Computed values

According to r2SCAN and r2SCAN+rVV10, HgCuSI [Pna2₁, #33] has a static εr of 13.3.